compound, space group, method, bulk modulus [GPa]
AsB3O6, C2/c, GGA-PBEsol, 18